Calculated properties

PBEsol+DMFT predicts that HfCr2N in Immm has a largest lasting moment of a d shell in the paramagnet of 3.051 μB and a largest instantaneous moment of a d shell of 3.465 μB.